{"formula": "indium zinc oxide (amorphous, 1 In per 3 Zn)", "case": "O atom (of a hydroxyl; neighbours Zn at 1.99 Å (which has 4 O), Zn at 1.99 Å (3 O), Zn at 2.25 Å (4 O); H at 0.993 Å; 0.99 Å from the defect) at an O vacancy holding two H (charge +2; as one H on metal and a hydroxyl; the missing O was bonded to 4 Zn; nearest metals Zn at 1.9 Å, Zn at 1.9 Å, Zn at 2.1 Å, Zn at 3.2 Å and Zn at 3.4 Å)", "xc": "HSE06 on r2SCAN geometries", "remark": "such values missed their lab check; a learned potential made the glass; the sign means little, as η is near 1", "quadrupole coupling C_Q of ¹⁷O [MHz]": -4.56, "field-gradient asymmetry η": 0.92}
{"formula": "the reaction Ni(tmeda)Cl2* + Al(CH3)2* → Ni(tmeda)Cl* + Al(CH3)2Cl* on Ni(111)", "case": "tmeda: tetramethylethylenediamine", "xc": "harmonic transition-state theory on rev-vdW-DF2", "remark": "this method missed its lab check on barriers; the path may rise further; only an estimate, as no saddle converged", "log10 of the forward rate constant in s⁻¹ (200 °C, per site at unit coverages)": 13.0, "log10 of the forward rate constant in s⁻¹ (300 °C, per site at unit coverages)": 13.1, "log10 of the forward rate constant in s⁻¹ (400 °C, per site at unit coverages)": 13.1}
{"formula": "β-Si₃N₄(0001) surface with 6.0 NH₂ groups and 6.0 NH groups per nm²", "case": "etch step (*N)2(*NH)Si(SH) + HF(g) + H2O(g) → (*N)2(*NH)SiF + H2O(g) + H2S(g) (HF replacing SH, with H2O as the proton's relay), 1.50 nm² cell", "xc": "HSE06-D3(BJ)//r2SCAN+rVV10", "remark": "not checked against measurements", "co-adsorption energy of both molecules before reaction (negative if bound) [eV]": -1.33}
{"formula": "monoclinic HfO₂(1̄11) hydroxylated to 2.3 bridged and 2.3 terminal OH groups/nm²", "case": "C atom (in C9H23HfN3; bonded to 2 H, N and C; one of 2 alike) of the adsorbed product of the step O-Hf(NEtMe)3* + O → O-Hf(NEtMe)2(NMeCHMe)* + OH (earlier: Hf(NEtMe)4 binds at O-H and loses NEtMe as HNEtMe), coverage 0.76 per nm²", "xc": "r2SCAN on r2SCAN+rVV10 geometries", "remark": "the product may have lower forms", "Bader charge of C (ground state) [e]": 0.39, "Bader charge of C (with the core hole, counting its charge) [e]": -0.77, "adsorbate's gain of Bader electrons with the core hole (which overstates the charge transfer)": 0.15, "range of the initial-state C 1s shifts over the like atoms (highest less lowest) [eV]": 0.20}